Q: What does r2SCAN give for the 193Ir Mössbauer spectrum of Ni2Ir2Cu (P-1)?
A: The mean isomer shift δ with respect to metallic iridium is 0.68 mm/s.

Task: estimate the r2SCAN result for La2Ir4CuP3 (P-4m2).
Answer: imaginary dielectric function ε_2 (interband only) at 3 eV 12 and imaginary dielectric function ε_2 (interband only) at 5 eV 9.4

Q: What does r2SCAN+rVV10 give for Rb2CaPaTe4 (P2/m)?
A: The average Bader charge of Rb is 0.78 e, the average Bader charge of Ca is 1.48 e, the average Bader charge of Pa is 1.95 e and the average Bader charge of Te is -1.25 e.

Task: estimate the r2SCAN+U+rVV10 result for CsMnCl4 (C2/m).
Answer: net magnetization 0.00 μB per atom

Task: estimate the r2SCAN+rVV10 shifted to the HSE06 gap result for Na2As2Se5 (C2/m).
Answer: refractive index extrapolated to infinite wavelength 5.10, electronic dielectric constant 26.0, birefringence Δn at long wavelengths 4.668, birefringence (λ = 589 nm) 4.019, direct absorption onset at α = 1 μm⁻¹ 0.67 eV and calculated offset of the absorption onset above the band gap 0.06 eV

Task: estimate the r2SCAN result for Ca2PtIn6 (P-3m1).
Answer: intraband plasma frequency 4.73 eV, root mean square (RMS) electron velocity on the Fermi surface 7.09 ×10⁵ m/s, ρ_0 × λ 16.3 ×10⁻¹⁶ Ω m², minimum plasma frequency 4.54 eV, maximum plasma frequency 4.82 eV and ρλ product along the best axis 15.9 ×10⁻¹⁶ Ω m²

Task: estimate the r2SCAN result for Fe2Ga3 (P-3m1).
Answer: real part of the dielectric function at 633 nm 3.2 and imaginary part of the relative permittivity at 633 nm 20

Task: estimate the r2SCAN result for SrCaRh (Pmma).
Answer: ⟨V_Bader⟩(Sr) 22.2 Å³, ⟨V_Bader⟩(Ca) 21.0 Å³ and ⟨V_Bader⟩(Rh) 42.5 Å³

Task: estimate the r2SCAN+U+rVV10 result for NH4MnCl3 (P21/c).
Answer: conduction-band effective mass 8.60 mₑ

Task: estimate the r2SCAN result for Sc4N2Se3 (C2/m).
Answer: calculated energy gap 1.67 eV

Q: What does r2SCAN+rVV10 give for Sr2GaSnAs (P21/m)?
A: The 46 component of the elastic stiffness tensor in Voigt notation is -2.2 GPa.

Task: estimate the r2SCAN result for the 119Sn Mössbauer spectrum of LiRhSn4 (I4/mcm).
Answer: δ(Sn) relative to CaSnO3 or SnO2 2.23 mm/s, quadrupole splitting ΔE_Q of Sn 0.69 mm/s, Sn-site V_zz -7.75 ×10²¹ V/m² and EFG asymmetry parameter η at the Sn site 0.66